DFT results

At the AM05 level, Co4MgZr in F-43m shows a formation energy of -0.2 eV/atom.
According to PET-OMat-S (machine-learned potential), MoNb2Ru3 in P4/mmm (remark: without LO-TO splitting) has a highest zone-center phonon frequency of 194 cm-1.
At the r2SCAN+rVV10 level, VInSbF6 in P3 (+1% biaxial strain in the (0001) plane) shows a strain normal to the (0001) plane of -2.195 %.
At the PET-OMat-S+D3(BJ) (machine-learned potential) level, GaIn2N4Sc in C2/m shows a formation energy of -0.5 eV/atom.
At the HISS+SOC level, BaMgOS in P6_3mc (constrained to the BaCdOS lattice) shows a calculated smallest direct gap of 4.952 eV.
At the OFR2 level, Mg5Ni in P4/mmm shows a volume of 19 Å³/atom.
According to PET-OMAD-S (machine-learned potential), Li2NaO6Ta3 in Cm has a lowest optical phonon at the zone centre (negative if imaginary) of 166.1 cm⁻¹.
According to PET-OMat-S (machine-learned potential), arsenopyrite-type AsFeTe (remark: without LO-TO splitting) has a highest zone-center phonon frequency of 319 cm-1.
According to DFT-LDA, As2O8Zn3 in P-1 (remark: doubtful: it includes the strain energy of another functional's geometry) has a formation energy of -1.5 eV/atom.
At the HSE level, CY2 electride in R-3m shows a density of states within about 0.2 eV of the Fermi level of 0.556 states/eV per atom and a mean Fermi velocity of 2.091 10⁵ m/s.
According to PBEsol+D3(BJ), AlAs2Ga in P3m1 ((0001) plane strained biaxially by +1.5%, remaining dimensions unchanged) has a calculated band gap of 0.7 eV.
At the PET-OMat-S (machine-learned potential) level, Al3CoY2 in Cm (remark: without LO-TO splitting) shows a highest zone-center phonon frequency of 341 cm-1.
At the r²SCAN level, ZnZr2Sn in I4/mmm (on the lattice of MgZr2Sn) shows a resistivity times mean free path, ρλ (in the basal plane) of 11.96 10⁻¹⁶ Ω m² and a resistivity times mean free path, ρλ (along c) of 18.34 10⁻¹⁶ Ω m².
At the DD-PBE0+SOC level, GeO4Si in P1 shows a calculated smallest direct gap of 8.825 eV.
At the PET-OMAD-S (machine-learned potential) level, α-IrV shows a formation energy of -0.5 eV/atom.
At the GAM level, LaYBi in P4/nmm shows a volume of 34 Å³/atom.